Relaxed structures from a DFT study of these cases:
- MoF6 adsorbed on a full inhibitor layer of aniline (bound by aniline → C6H6N* + ½ H2; 2.7 per nm²) on bare W(110)
- the reaction MoF6 → MoF5* + F* at a full inhibitor layer of aniline (bound by aniline → C6H6N* + ½ H2; 2.7 per nm²) on bare W(110)
- the reaction [C6H6N]* + MoF6 → F* + [C6H6N]MoF5* at a full inhibitor layer of aniline (bound by aniline → C6H6N* + ½ H2; 2.7 per nm²) on bare W(110)
- MoF6 adsorbed on a full inhibitor layer of aniline (bound by aniline → C6H6N* + ½ H2; 2.7 per nm²), less one molecule per cell, on bare W(110)
- the reaction MoF6 → MoF5* + F* at a full inhibitor layer of aniline (bound by aniline → C6H6N* + ½ H2; 2.7 per nm²), less one molecule per cell, on bare W(110)

They can include metastable forms and reference structures, such as a clean host or a free molecule. Learned potentials proposed many of the starting structures, and made any amorphous part.

A slab (C24F6H24MoN4W84), relaxed in r2SCAN+rVV10 with the first 42 atoms held:
143
Lattice="12.9382 0 0 -5.9863 11.47 0 0 0 27.5" pbc="T T F"
W 3.862 0.273 6
W 11.586 0.819 6
W 6.373 1.365 6
W 1.159 1.912 6
W 8.883 2.458 6
W 3.669 3.004 6
W -1.545 3.55 6
W 6.179 4.096 6
W 0.965 4.643 6
W 8.69 5.189 6
W 3.476 5.735 6
W -1.738 6.281 6
W 5.986 6.827 6
W 0.772 7.374 6
W 8.497 7.92 6
W 3.283 8.466 6
W -1.931 9.012 6
W 5.793 9.558 6
W 0.579 10.104 6
W -4.635 10.651 6
W 3.09 11.197 6
W 0 0 8.235
W 7.724 0.546 8.235
W 2.51 1.092 8.235
W 10.235 1.639 8.235
W 5.021 2.185 8.235
W -0.193 2.731 8.235
W 7.531 3.277 8.235
W 2.317 3.823 8.235
W 10.042 4.37 8.235
W 4.828 4.916 8.235
W -0.386 5.462 8.235
W 7.338 6.008 8.235
W 2.124 6.554 8.235
W -3.09 7.101 8.235
W 4.635 7.647 8.235
W -0.579 8.193 8.235
W 7.145 8.739 8.235
W 1.931 9.285 8.235
W -3.283 9.832 8.235
W 4.441 10.378 8.235
W -0.772 10.924 8.235
W 3.872 0.274 10.441
W 0.756 7.399 10.436
W 3.286 8.451 10.436
W 0.588 10.101 10.433
W 3.117 11.176 10.427
W 11.592 0.845 10.464
W 6.353 1.361 10.459
W 1.151 1.916 10.526
W 8.896 2.476 10.493
W 3.64 3.011 10.476
W -1.553 3.563 10.474
W 6.204 4.076 10.462
W 0.963 4.641 10.495
W 8.7 5.184 10.492
W 3.46 5.742 10.483
W -1.759 6.279 10.478
W 5.995 6.819 10.46
W 8.483 7.92 10.479
W -1.929 9.025 10.473
W 5.804 9.554 10.515
W -4.628 10.654 10.495
W 7.84 0.529 12.592
W 10.267 1.688 12.595
W 4.856 4.861 12.634
W -0.391 5.514 12.57
W 2.08 6.56 12.644
W -3.071 7.146 12.649
W -0.605 8.233 12.646
W 1.934 9.239 12.648
W -3.296 9.809 12.62
W 4.405 10.407 12.589
W 2.63 1.061 12.699
W 5.025 2.161 12.662
W -0.149 2.755 12.695
W 7.506 3.278 12.674
W 7.285 5.991 12.667
W 4.621 7.628 12.712
W 7.087 8.734 12.697
W -0.689 10.925 12.689
W 12.797 0.003 12.816
W 10.03 4.39 12.811
W 2.285 3.892 12.855
N 6.243 2.068 14.359
N 2.675 5.533 14.388
N -2.954 5.917 14.419
C 6.578 0.665 14.537
N 1.037 3.1 14.482
C 4.044 5.96 14.577
C -5.096 10.365 14.616
C -3.738 11.019 14.577
C 7.989 0.391 14.746
C 1.045 1.696 14.685
C 0.058 9.727 14.686
C 2.429 10.469 14.722
C 2.313 1.006 14.82
F 9.765 3.17 14.821
C 4.99 4.89 14.829
H -0.403 5.215 14.802
C 5.791 7.675 14.83
C 1.487 9.395 14.827
C -0.418 11.11 14.821
C 6.394 5.251 14.901
H 9.122 5.77 14.933
C 6.808 6.614 14.903
C 4.383 7.342 14.875
C -0.206 1.061 14.984
H 7.872 9.331 14.971
H -0.619 8.977 15.105
H 3.442 10.295 15.1
H -2.959 10.453 15.098
C 6.682 11.124 15.053
H 6.238 2.592 15.234
H 8.584 1.102 15.289
H 11.902 1.66 15.329
H 0.61 3.607 15.257
H 2.147 5.446 15.251
C -2.04 6.486 15.342
H 6.038 8.602 15.333
H 4.63 4.011 15.353
H 7.073 4.538 15.358
C -0.7 6.095 15.397
H 3.68 7.98 15.396
H 1.733 8.521 15.417
H 3.033 1.414 15.523
H 7.702 6.845 15.471
H 5.834 10.645 15.524
H -1.259 11.349 15.463
H -3.538 7.746 16.226
C -2.501 7.434 16.267
C 0.131 6.59 16.403
H 1.147 6.232 16.51
F 10.21 1.297 16.699
F -1.374 3.601 16.718
F 7.914 2.655 16.755
Mo 9.742 3.131 16.862
F 9.121 4.92 16.88
C -1.665 7.938 17.248
C -0.342 7.508 17.326
H -2.049 8.652 17.966
H 0.31 7.878 18.107
F 9.824 3.067 18.716

A slab (C24F6H24MoN4W84), relaxed in r2SCAN+rVV10 with the first 42 atoms held:
143
Lattice="12.9382 0 0 -5.9863 11.47 0 0 0 27.5" pbc="T T F"
W 3.862 0.273 6
W 11.586 0.819 6
W 6.373 1.365 6
W 1.159 1.912 6
W 8.883 2.458 6
W 3.669 3.004 6
W -1.545 3.55 6
W 6.179 4.096 6
W 0.965 4.643 6
W 8.69 5.189 6
W 3.476 5.735 6
W -1.738 6.281 6
W 5.986 6.827 6
W 0.772 7.374 6
W 8.497 7.92 6
W 3.283 8.466 6
W -1.931 9.012 6
W 5.793 9.558 6
W 0.579 10.104 6
W -4.635 10.651 6
W 3.09 11.197 6
W 0 0 8.235
W 7.724 0.546 8.235
W 2.51 1.092 8.235
W 10.235 1.639 8.235
W 5.021 2.185 8.235
W -0.193 2.731 8.235
W 7.531 3.277 8.235
W 2.317 3.823 8.235
W 10.042 4.37 8.235
W 4.828 4.916 8.235
W -0.386 5.462 8.235
W 7.338 6.008 8.235
W 2.124 6.554 8.235
W -3.09 7.101 8.235
W 4.635 7.647 8.235
W -0.579 8.193 8.235
W 7.145 8.739 8.235
W 1.931 9.285 8.235
W -3.283 9.832 8.235
W 4.441 10.378 8.235
W -0.772 10.924 8.235
W 3.88 0.281 10.446
W 11.593 0.841 10.437
W -1.532 3.561 10.445
W 0.763 7.4 10.443
W 3.278 8.459 10.446
W 0.589 10.111 10.435
W 3.097 11.177 10.438
W 6.375 1.377 10.489
W 1.16 1.914 10.517
W 8.889 2.451 10.466
W 3.662 2.996 10.486
W 6.187 4.081 10.471
W 0.974 4.647 10.488
W 8.68 5.181 10.502
W 3.456 5.746 10.467
W -1.752 6.284 10.475
W 5.987 6.831 10.456
W 8.483 7.91 10.502
W -1.946 9.013 10.473
W 5.802 9.566 10.502
W -4.629 10.645 10.502
W 10.274 1.691 12.548
W 10.053 4.365 12.63
W 4.812 4.884 12.589
W -0.347 5.516 12.602
W -0.61 8.192 12.604
W -3.296 9.791 12.636
W 4.394 10.442 12.579
W 7.801 0.562 12.69
W 2.608 1.051 12.685
W 5.106 2.161 12.741
W -0.125 2.758 12.681
W 7.262 6.006 12.696
W 2.1 6.536 12.676
W -3.028 7.094 12.713
W 4.597 7.707 12.656
W 1.908 9.267 12.699
W -0.739 10.901 12.658
W 12.771 0.006 12.793
W 7.614 3.277 12.82
W 2.368 3.871 12.769
W 7.094 8.745 12.753
N 3.075 5.461 14.339
N 1.093 3.238 14.418
N 9.956 5.634 14.422
C 4.381 6.082 14.51
C 0.103 9.513 14.537
C -3.898 11.112 14.561
C 1.005 1.857 14.657
F 7.732 3.34 14.731
C 5.581 5.274 14.703
H -0.439 6.548 14.698
C -5.261 10.51 14.663
C 6.153 0.52 14.752
C 2.227 1.088 14.799
H 9.035 5.407 14.783
C 6.956 7.339 14.798
C 4.435 7.486 14.824
C 5.721 8.131 14.794
C 1.539 9.404 14.834
C 2.264 10.653 14.778
C -0.603 10.774 14.806
C 7.604 0.491 14.851
C -0.288 1.285 14.903
H 4.446 1.51 14.896
C 6.856 5.909 14.91
H -0.489 8.636 14.861
N 5.448 1.746 14.987
C 6.539 11.343 15.015
H 0.676 3.834 15.133
H 5.483 4.274 15.094
H 7.687 9.533 15.122
H -3.145 10.516 15.084
H 11.834 1.927 15.222
H 2.779 4.986 15.194
H 3.29 10.64 15.151
H 7.825 7.74 15.308
H 3.61 7.951 15.342
H 5.737 9.089 15.288
H 8.091 1.289 15.393
C -2.057 5.32 15.441
C -0.746 5.802 15.447
H 1.862 8.625 15.517
H -1.465 10.772 15.46
H 5.671 10.934 15.512
H 2.863 1.43 15.607
H 7.515 5.392 15.595
F 3.869 3.359 16.457
H 9.476 4.058 16.476
C 10.485 4.463 16.48
C 0.138 5.467 16.474
H 1.134 5.897 16.476
Mo 5.326 2.3 17.087
F 6.474 3.772 17.07
F 4.176 0.804 17.225
F 6.782 1.213 17.503
C -1.566 4.121 17.488
C -0.263 4.621 17.499
H 11.041 3.459 18.28
H 0.421 4.364 18.298
F 4.865 2.691 18.861

A slab (C24F6H24MoN4W84), relaxed in r2SCAN+rVV10 with the first 42 atoms held:
143
Lattice="12.9382 0 0 -5.9863 11.47 0 0 0 27.5" pbc="T T F"
W 3.862 0.273 6
W 11.586 0.819 6
W 6.373 1.365 6
W 1.159 1.912 6
W 8.883 2.458 6
W 3.669 3.004 6
W -1.545 3.55 6
W 6.179 4.096 6
W 0.965 4.643 6
W 8.69 5.189 6
W 3.476 5.735 6
W -1.738 6.281 6
W 5.986 6.827 6
W 0.772 7.374 6
W 8.497 7.92 6
W 3.283 8.466 6
W -1.931 9.012 6
W 5.793 9.558 6
W 0.579 10.104 6
W -4.635 10.651 6
W 3.09 11.197 6
W 0 0 8.235
W 7.724 0.546 8.235
W 2.51 1.092 8.235
W 10.235 1.639 8.235
W 5.021 2.185 8.235
W -0.193 2.731 8.235
W 7.531 3.277 8.235
W 2.317 3.823 8.235
W 10.042 4.37 8.235
W 4.828 4.916 8.235
W -0.386 5.462 8.235
W 7.338 6.008 8.235
W 2.124 6.554 8.235
W -3.09 7.101 8.235
W 4.635 7.647 8.235
W -0.579 8.193 8.235
W 7.145 8.739 8.235
W 1.931 9.285 8.235
W -3.283 9.832 8.235
W 4.441 10.378 8.235
W -0.772 10.924 8.235
W 3.871 0.274 10.44
W 0.756 7.399 10.436
W 3.286 8.451 10.436
W 0.589 10.102 10.433
W 3.119 11.179 10.43
W 11.591 0.845 10.465
W 6.352 1.361 10.458
W 1.151 1.916 10.526
W 8.896 2.474 10.493
W 3.64 3.011 10.476
W -1.553 3.56 10.475
W 6.203 4.076 10.461
W 0.963 4.641 10.493
W 8.699 5.183 10.49
W 3.46 5.742 10.483
W -1.758 6.279 10.477
W 5.994 6.819 10.46
W 8.484 7.92 10.48
W -1.929 9.024 10.473
W 5.804 9.555 10.516
W -4.628 10.653 10.496
W 7.839 0.531 12.591
W 10.26 1.696 12.613
W 4.855 4.862 12.634
W -0.388 5.517 12.57
W 2.08 6.56 12.645
W -3.071 7.144 12.649
W -0.606 8.232 12.644
W 1.935 9.238 12.647
W -3.297 9.808 12.622
W 4.406 10.411 12.589
W 2.633 1.06 12.701
W 5.025 2.16 12.661
W -0.148 2.756 12.691
W 7.502 3.28 12.675
W 7.286 5.99 12.668
W 4.621 7.628 12.713
W 7.087 8.735 12.697
W -0.69 10.924 12.687
W 12.8 0.005 12.816
W 10.028 4.389 12.791
W 2.287 3.89 12.853
N 6.246 2.068 14.36
N 2.678 5.532 14.387
N -2.963 5.894 14.412
C 6.58 0.664 14.538
N 1.041 3.096 14.478
C 4.047 5.958 14.577
C -5.088 10.361 14.618
C -3.73 11.016 14.58
C 7.989 0.386 14.745
C 1.052 1.692 14.68
C 0.056 9.726 14.685
C 2.428 10.463 14.721
C 2.32 1.004 14.821
F 9.844 3.061 14.814
C 4.993 4.89 14.832
H -0.418 5.185 14.798
C 5.793 7.674 14.829
C 1.484 9.392 14.828
C -0.418 11.11 14.819
C 6.397 5.25 14.903
H 9.112 5.748 14.923
C 6.811 6.614 14.901
C 4.385 7.342 14.875
C -0.198 1.056 14.982
H 7.88 9.328 14.975
H -0.622 8.976 15.103
H 3.441 10.289 15.1
H -2.952 10.451 15.103
C 6.691 11.12 15.055
H 6.233 2.59 15.235
H 2.15 5.443 15.25
H 8.588 1.097 15.282
H 11.909 1.655 15.324
H 0.62 3.602 15.257
C -2.049 6.462 15.336
H 6.04 8.601 15.332
H 4.633 4.01 15.353
H 7.077 4.538 15.362
C -0.712 6.067 15.394
H 3.683 7.977 15.399
H 1.729 8.516 15.416
H 3.037 1.413 15.527
H 7.705 6.846 15.467
H 5.843 10.641 15.525
H -1.258 11.35 15.462
H -3.544 7.729 16.216
C -2.508 7.412 16.26
C 0.119 6.558 16.401
H 1.133 6.195 16.512
F 10.234 1.233 16.728
F 7.943 2.623 16.745
F -1.342 3.554 16.737
F 9.16 4.862 16.848
Mo 9.777 3.071 16.861
C -1.673 7.913 17.242
C -0.351 7.48 17.322
H -2.055 8.63 17.959
H 0.3 7.846 18.105
F 9.843 3.016 18.716

A slab (C24F6H24MoN4W84, net moment 1.6 μB), relaxed in r2SCAN+rVV10 with the first 42 atoms held:
143
Lattice="12.9382 0 0 -5.9863 11.47 0 0 0 27.5" pbc="T T F"
W 3.862 0.273 6
W 11.586 0.819 6
W 6.373 1.365 6
W 1.159 1.912 6
W 8.883 2.458 6
W 3.669 3.004 6
W -1.545 3.55 6
W 6.179 4.096 6
W 0.965 4.643 6
W 8.69 5.189 6
W 3.476 5.735 6
W -1.738 6.281 6
W 5.986 6.827 6
W 0.772 7.374 6
W 8.497 7.92 6
W 3.283 8.466 6
W -1.931 9.012 6
W 5.793 9.558 6
W 0.579 10.104 6
W -4.635 10.651 6
W 3.09 11.197 6
W 0 0 8.235
W 7.724 0.546 8.235
W 2.51 1.092 8.235
W 10.235 1.639 8.235
W 5.021 2.185 8.235
W -0.193 2.731 8.235
W 7.531 3.277 8.235
W 2.317 3.823 8.235
W 10.042 4.37 8.235
W 4.828 4.916 8.235
W -0.386 5.462 8.235
W 7.338 6.008 8.235
W 2.124 6.554 8.235
W -3.09 7.101 8.235
W 4.635 7.647 8.235
W -0.579 8.193 8.235
W 7.145 8.739 8.235
W 1.931 9.285 8.235
W -3.283 9.832 8.235
W 4.441 10.378 8.235
W -0.772 10.924 8.235
W 3.871 0.273 10.439
W 0.757 7.399 10.436
W 3.286 8.452 10.436
W 0.588 10.1 10.434
W 3.121 11.182 10.431
W 11.591 0.843 10.463
W 6.352 1.36 10.456
W 1.151 1.915 10.527
W 8.897 2.473 10.497
W 3.64 3.011 10.475
W -1.553 3.557 10.479
W 6.203 4.076 10.461
W 0.964 4.642 10.492
W 8.699 5.184 10.487
W 3.46 5.742 10.483
W -1.757 6.279 10.474
W 5.994 6.82 10.46
W 8.483 7.919 10.479
W -1.93 9.023 10.473
W 5.804 9.555 10.516
W -4.627 10.651 10.495
W 7.836 0.53 12.593
W 10.244 1.693 12.641
W 4.856 4.863 12.635
W -0.386 5.516 12.571
W 2.082 6.562 12.645
W -3.073 7.138 12.648
W -0.61 8.227 12.648
W 1.935 9.238 12.643
W -3.3 9.808 12.622
W 4.406 10.422 12.592
W 2.633 1.056 12.699
W 5.022 2.161 12.664
W -0.136 2.75 12.687
W 7.492 3.282 12.664
W 7.286 5.989 12.669
W 4.622 7.627 12.711
W 7.085 8.736 12.696
W -0.69 10.92 12.684
W 12.803 0.004 12.812
W 10.039 4.39 12.781
W 2.292 3.89 12.851
N 6.232 2.05 14.359
N 2.686 5.529 14.383
N -2.955 5.888 14.403
C 6.568 0.647 14.532
N 1.048 3.1 14.478
F 9.935 2.991 14.605
C 4.055 5.958 14.576
C -5.084 10.364 14.621
C -3.727 11.019 14.579
C 7.98 0.373 14.742
C 1.059 1.696 14.678
C 0.047 9.713 14.679
C 2.417 10.452 14.733
C 2.326 1.006 14.82
C 5.001 4.892 14.835
H -0.404 5.195 14.779
C 5.797 7.676 14.827
C 1.475 9.381 14.826
C -0.428 11.095 14.817
C 6.403 5.253 14.919
H 9.136 5.713 14.934
C 6.813 6.615 14.908
C 4.389 7.343 14.873
C -0.191 1.061 14.975
H 7.884 9.332 14.981
H -0.632 8.963 15.098
H 3.427 10.281 15.119
H -2.947 10.452 15.098
C 6.696 11.125 15.052
H 6.301 2.58 15.228
H 2.163 5.419 15.247
H 8.566 1.081 15.299
H 11.918 1.658 15.324
H 0.608 3.598 15.252
C -2.039 6.465 15.32
H 6.043 8.604 15.33
H 4.641 4.008 15.35
H 7.083 4.544 15.384
C -0.697 6.085 15.365
H 3.687 7.976 15.401
H 1.72 8.499 15.403
H 3.046 1.416 15.521
H 7.713 6.849 15.463
H 5.845 10.652 15.523
H -1.267 11.336 15.459
H -3.544 7.704 16.223
C -2.503 7.405 16.252
C 0.136 6.581 16.37
H 1.155 6.229 16.473
F 10.227 1.212 16.624
F 7.949 2.623 16.638
F -1.291 3.553 16.66
Mo 9.807 3.074 16.778
F 9.133 4.867 16.76
C -1.667 7.909 17.231
C -0.339 7.49 17.3
H -2.053 8.613 17.959
H 0.313 7.857 18.082
F 9.865 3.06 18.654

A slab (C24F6H24MoN4W84, net moment 1.3 μB), relaxed in r2SCAN+rVV10 with the first 42 atoms held:
143
Lattice="12.9382 0 0 -5.9863 11.47 0 0 0 27.5" pbc="T T F"
W 3.862 0.273 6
W 11.586 0.819 6
W 6.373 1.365 6
W 1.159 1.912 6
W 8.883 2.458 6
W 3.669 3.004 6
W -1.545 3.55 6
W 6.179 4.096 6
W 0.965 4.643 6
W 8.69 5.189 6
W 3.476 5.735 6
W -1.738 6.281 6
W 5.986 6.827 6
W 0.772 7.374 6
W 8.497 7.92 6
W 3.283 8.466 6
W -1.931 9.012 6
W 5.793 9.558 6
W 0.579 10.104 6
W -4.635 10.651 6
W 3.09 11.197 6
W 0 0 8.235
W 7.724 0.546 8.235
W 2.51 1.092 8.235
W 10.235 1.639 8.235
W 5.021 2.185 8.235
W -0.193 2.731 8.235
W 7.531 3.277 8.235
W 2.317 3.823 8.235
W 10.042 4.37 8.235
W 4.828 4.916 8.235
W -0.386 5.462 8.235
W 7.338 6.008 8.235
W 2.124 6.554 8.235
W -3.09 7.101 8.235
W 4.635 7.647 8.235
W -0.579 8.193 8.235
W 7.145 8.739 8.235
W 1.931 9.285 8.235
W -3.283 9.832 8.235
W 4.441 10.378 8.235
W -0.772 10.924 8.235
W 3.881 0.282 10.446
W 11.594 0.841 10.436
W -1.532 3.562 10.444
W 0.764 7.4 10.444
W 3.279 8.459 10.446
W 0.59 10.111 10.435
W 3.098 11.176 10.437
W 6.375 1.377 10.489
W 1.16 1.915 10.516
W 8.89 2.451 10.465
W 3.66 2.997 10.482
W 6.186 4.079 10.473
W 0.974 4.649 10.487
W 8.679 5.181 10.502
W 3.456 5.746 10.467
W -1.752 6.285 10.475
W 5.987 6.83 10.456
W 8.483 7.909 10.503
W -1.946 9.013 10.473
W 5.803 9.566 10.501
W -4.629 10.645 10.502
W 10.275 1.691 12.547
W 10.052 4.365 12.629
W 4.809 4.88 12.586
W -0.347 5.519 12.605
W -0.61 8.193 12.605
W -3.297 9.792 12.636
W 4.395 10.441 12.579
W 7.806 0.561 12.688
W 2.61 1.054 12.681
W -0.127 2.76 12.68
W 7.26 6.005 12.698
W 2.101 6.536 12.677
W -3.029 7.093 12.713
W 4.597 7.708 12.656
W 1.908 9.268 12.701
W -0.738 10.901 12.656
W 12.772 0.008 12.791
W 5.108 2.155 12.759
W 7.618 3.275 12.821
W 2.367 3.869 12.765
W 7.094 8.746 12.753
N 3.086 5.453 14.336
N 1.092 3.24 14.414
N 9.957 5.632 14.42
C 4.389 6.08 14.505
C 0.102 9.52 14.542
C -3.895 11.116 14.561
C 1.006 1.859 14.655
F 7.73 3.342 14.728
C 5.592 5.274 14.696
H -0.437 6.548 14.686
C -5.257 10.513 14.661
C 6.146 0.532 14.754
C 2.229 1.092 14.795
H 9.037 5.408 14.785
C 6.958 7.343 14.803
C 4.438 7.482 14.825
C 5.722 8.132 14.796
C 1.538 9.413 14.836
C 2.259 10.664 14.781
C -0.605 10.782 14.804
C 7.597 0.5 14.85
C -0.286 1.286 14.901
N 5.441 1.758 14.95
C 6.862 5.914 14.913
H -0.489 8.643 14.87
H 4.45 1.493 14.969
C 6.542 11.344 15.013
H 0.682 3.837 15.131
H 5.496 4.275 15.09
H 7.691 9.536 15.121
H -3.141 10.523 15.085
H 11.835 1.927 15.224
H 2.808 4.96 15.188
H 3.284 10.653 15.156
H 7.826 7.746 15.314
H 3.611 7.943 15.343
H 5.735 9.09 15.29
H 8.081 1.296 15.397
C -2.052 5.319 15.437
C -0.74 5.799 15.434
H 1.863 8.637 15.521
H -1.469 10.782 15.454
H 5.675 10.934 15.513
H 2.867 1.44 15.601
H 7.517 5.397 15.602
F 3.835 3.404 16.47
H 9.482 4.067 16.488
C 10.493 4.467 16.481
C 0.149 5.465 16.457
H 1.147 5.892 16.452
Mo 5.334 2.381 17.122
F 6.488 3.863 17.084
F 4.186 0.865 17.2
F 6.833 1.333 17.531
C -1.552 4.126 17.485
C -0.247 4.623 17.487
H 11.058 3.47 18.282
H 0.441 4.367 18.282
F 4.835 2.781 18.892

A slab (C24F6H24MoN4W84), relaxed in r2SCAN+rVV10 with the first 42 atoms held:
143
Lattice="12.9382 0 0 -5.9863 11.47 0 0 0 27.5" pbc="T T F"
W 3.862 0.273 6
W 11.586 0.819 6
W 6.373 1.365 6
W 1.159 1.912 6
W 8.883 2.458 6
W 3.669 3.004 6
W -1.545 3.55 6
W 6.179 4.096 6
W 0.965 4.643 6
W 8.69 5.189 6
W 3.476 5.735 6
W -1.738 6.281 6
W 5.986 6.827 6
W 0.772 7.374 6
W 8.497 7.92 6
W 3.283 8.466 6
W -1.931 9.012 6
W 5.793 9.558 6
W 0.579 10.104 6
W -4.635 10.651 6
W 3.09 11.197 6
W 0 0 8.235
W 7.724 0.546 8.235
W 2.51 1.092 8.235
W 10.235 1.639 8.235
W 5.021 2.185 8.235
W -0.193 2.731 8.235
W 7.531 3.277 8.235
W 2.317 3.823 8.235
W 10.042 4.37 8.235
W 4.828 4.916 8.235
W -0.386 5.462 8.235
W 7.338 6.008 8.235
W 2.124 6.554 8.235
W -3.09 7.101 8.235
W 4.635 7.647 8.235
W -0.579 8.193 8.235
W 7.145 8.739 8.235
W 1.931 9.285 8.235
W -3.283 9.832 8.235
W 4.441 10.378 8.235
W -0.772 10.924 8.235
W 3.866 0.263 10.443
W 11.593 0.838 10.448
W -1.543 3.555 10.446
W 0.759 7.397 10.429
W 3.285 8.455 10.439
W 0.594 10.117 10.434
W 3.108 11.176 10.428
W 6.364 1.355 10.482
W 1.155 1.914 10.522
W 8.884 2.46 10.481
W 3.639 3.01 10.471
W 6.2 4.077 10.461
W 0.967 4.644 10.495
W 8.702 5.191 10.485
W 3.462 5.746 10.481
W -1.752 6.28 10.477
W 5.998 6.816 10.455
W 8.499 7.923 10.512
W -1.942 9.013 10.49
W 5.805 9.556 10.511
W -4.628 10.652 10.511
W 10.291 1.71 12.575
W 5.004 2.159 12.642
W 4.846 4.867 12.627
W -0.392 5.519 12.566
W -0.557 8.222 12.579
W 4.406 10.414 12.58
W 7.866 0.521 12.652
W 2.621 1.049 12.694
W -0.168 2.756 12.678
W 7.488 3.275 12.712
W 9.997 4.361 12.666
W 7.312 5.999 12.662
W 2.078 6.567 12.653
W 4.621 7.629 12.711
W 7.051 8.745 12.668
W 1.923 9.247 12.665
W -3.248 9.813 12.706
W -0.716 10.906 12.691
W 12.784 0.01 12.805
W -3.06 7.064 12.796
W 2.289 3.92 12.853
N 6.218 2.145 14.343
H 8.666 1.25 14.37
N 0.999 3.175 14.445
N 2.682 5.576 14.406
F -3.128 8.438 14.414
C 6.548 0.749 14.521
N 10.018 5.56 14.464
C 4.057 6 14.575
C 2.427 10.523 14.611
C -3.753 11.111 14.626
C 1.002 1.779 14.677
C -5.093 10.432 14.652
C 2.274 1.102 14.811
C 5.009 4.931 14.813
C 5.823 7.706 14.806
C 1.468 9.457 14.84
C 0.043 9.822 14.785
C -0.426 11.198 14.843
C 7.967 0.466 14.887
C 6.423 5.286 14.866
H 9.154 5.324 14.949
C 6.848 6.65 14.878
C 4.412 7.38 14.873
C -0.239 1.125 14.971
H -0.919 7.254 15.046
H 7.892 9.41 15.026
H 3.44 10.344 14.994
C 6.67 11.184 15.049
H 6.044 2.636 15.219
H 0.577 3.726 15.19
H -0.639 9.111 15.245
H -2.987 10.593 15.2
H 11.845 1.704 15.298
H 7.088 4.556 15.321
H 2.137 5.529 15.268
H 6.072 8.642 15.293
H 4.651 4.072 15.373
C -1.855 5.369 15.393
H 7.762 6.891 15.411
H 3.72 8.024 15.402
H 2.992 1.534 15.503
H 1.74 8.651 15.511
H 5.819 10.708 15.517
H -1.278 11.458 15.459
C -0.84 6.314 15.569
H 10.294 3.502 16.098
F 8.262 2.982 16.159
C -1.848 4.226 16.209
F 10.07 0.933 16.284
C 0.159 6.118 16.529
H 0.898 6.896 16.689
Mo 8.259 1.192 16.875
C -0.863 4.04 17.163
F 6.457 1.511 17.275
C 0.158 4.983 17.324
F 2.057 10.933 17.563
H -0.902 3.158 17.792
H 0.917 4.845 18.084
F 9.175 1.847 18.393

A slab (C24F6H24MoN4W84), relaxed in r2SCAN+rVV10 with the first 42 atoms held:
143
Lattice="12.9382 0 0 -5.9863 11.47 0 0 0 27.5" pbc="T T F"
W 3.862 0.273 6
W 11.586 0.819 6
W 6.373 1.365 6
W 1.159 1.912 6
W 8.883 2.458 6
W 3.669 3.004 6
W -1.545 3.55 6
W 6.179 4.096 6
W 0.965 4.643 6
W 8.69 5.189 6
W 3.476 5.735 6
W -1.738 6.281 6
W 5.986 6.827 6
W 0.772 7.374 6
W 8.497 7.92 6
W 3.283 8.466 6
W -1.931 9.012 6
W 5.793 9.558 6
W 0.579 10.104 6
W -4.635 10.651 6
W 3.09 11.197 6
W 0 0 8.235
W 7.724 0.546 8.235
W 2.51 1.092 8.235
W 10.235 1.639 8.235
W 5.021 2.185 8.235
W -0.193 2.731 8.235
W 7.531 3.277 8.235
W 2.317 3.823 8.235
W 10.042 4.37 8.235
W 4.828 4.916 8.235
W -0.386 5.462 8.235
W 7.338 6.008 8.235
W 2.124 6.554 8.235
W -3.09 7.101 8.235
W 4.635 7.647 8.235
W -0.579 8.193 8.235
W 7.145 8.739 8.235
W 1.931 9.285 8.235
W -3.283 9.832 8.235
W 4.441 10.378 8.235
W -0.772 10.924 8.235
W 3.868 0.264 10.446
W 0.761 7.398 10.432
W 3.285 8.451 10.443
W 0.591 10.11 10.424
W 3.113 11.17 10.414
W 11.588 0.84 10.456
W 6.351 1.365 10.465
W 1.154 1.914 10.526
W 8.886 2.465 10.478
W 3.639 3.008 10.479
W -1.546 3.55 10.453
W 6.199 4.076 10.461
W 0.966 4.644 10.495
W 8.703 5.192 10.483
W 3.46 5.744 10.483
W -1.751 6.281 10.475
W 5.997 6.817 10.454
W 8.501 7.926 10.514
W -1.941 9.017 10.492
W 5.808 9.556 10.512
W -4.628 10.654 10.515
W 7.846 0.528 12.572
W 10.249 1.705 12.606
W 4.844 4.864 12.626
W -0.39 5.52 12.564
W 7.312 5.997 12.649
W -0.556 8.226 12.575
W 4.399 10.42 12.573
W 2.627 1.051 12.692
W 5.032 2.152 12.656
W -0.178 2.762 12.684
W 7.502 3.286 12.724
W 9.99 4.36 12.668
W 2.076 6.56 12.663
W 4.625 7.625 12.709
W 7.053 8.751 12.673
W 1.927 9.25 12.674
W -3.242 9.819 12.709
W -0.689 10.915 12.702
W 12.781 0.017 12.811
W -3.043 7.068 12.797
W 2.287 3.913 12.854
N 6.299 2.162 14.36
N 2.708 5.573 14.407
F -3.117 8.445 14.414
C 6.641 0.766 14.548
N 0.988 3.179 14.461
N 9.96 5.58 14.466
C 4.083 6 14.572
C -5.081 10.434 14.649
C -3.744 11.121 14.629
C 8.059 0.49 14.731
C 0.996 1.785 14.704
C 2.475 10.548 14.67
C 2.269 1.11 14.807
C 5.042 4.938 14.809
C 5.835 7.722 14.79
C 0.098 9.834 14.798
C 6.452 5.305 14.857
H 9.059 5.392 14.893
C 6.87 6.675 14.861
C 4.426 7.381 14.867
C 1.522 9.479 14.86
C -0.352 11.215 14.854
C -0.239 1.121 14.992
H -0.739 7 15.012
H 7.91 9.413 15.027
H 3.499 10.355 15.016
C 6.677 11.177 15.053
H 5.956 2.604 15.215
H 0.582 3.742 15.206
H -0.589 9.107 15.232
H -2.973 10.614 15.207
H 8.665 1.204 15.282
H 11.848 1.714 15.31
H 7.116 4.582 15.325
H 2.208 5.456 15.287
H 6.079 8.655 15.284
H 4.693 4.079 15.369
H 7.779 6.927 15.4
H 3.734 8.012 15.411
H 4.775 0.023 15.454
H 3.013 1.552 15.462
C -1.994 5.323 15.458
H 1.797 8.626 15.472
H 5.84 10.675 15.521
C -0.854 6.113 15.623
H 9.872 3.62 16.204
C -2.184 4.241 16.332
C 0.07 5.826 16.632
F 4.481 2.466 16.752
H 0.922 6.481 16.775
C -1.266 3.963 17.331
F 3.149 4.731 17.275
C -0.126 4.754 17.49
F 2.112 1.888 17.823
H -1.437 3.129 18.002
Mo 3.388 3.153 18.233
H 0.572 4.554 18.293
F 4.803 2.937 19.362
F 2.28 3.844 19.628
